At the HSE06 level, trigonal Co3CuIn2 (No. 156) shows a net moment of 0.98 μB per atom. According to r2SCAN, rhombohedral Al3CuRu4 (No. 166) has a density of states within about 0.2 eV of the Fermi level of 0.963 states/eV per atom. At the r2SCAN level, orthorhombic GeS4Sc2 (No. 66) shows a density of 3.327 g/cm³, a mean distance to the nearest neighbour of 2.570 Å, a lattice constant a of 7.488 Å, a lattice constant b of 10.49 Å and a lattice constant c of 7.391 Å. According to M05-2X, rhombohedral GdRbTe2 (No. 166) (on the lattice of RbCeTe2) has a calculated band gap of 4.19 eV. At the BEEF-vdW level, Ca2In (P-62m) shows a calculated band gap of 0.00 eV. At the r²SCAN+SOC level, hexagonal MoN (No. 194) (+4.5% shear strain between [0001] and [11-20]) shows a density of states within about 0.2 eV of the Fermi level of 0.368 states/eV per atom, an energy relative to the unstrained cell of 14.58 meV/atom and a shear stress of 10.40 GPa. According to r2SCAN, rhombohedral BaH4Ti (No. 166) has a density of states within about 0.2 eV of the Fermi level of 0.477 states/eV per atom, a shear modulus (Hill average) of 29.14 GPa, a Young's modulus (Hill average) of 75.06 GPa, an elastic constant C11 of 75.92 GPa, an elastic constant C12 of 34.37 GPa and an elastic constant C13 of 49.71 GPa. According to MACE-MPA-0 (machine-learned potential), cubic GaO3Sb (No. 221) has an energy of formation of -1.31 eV per atom.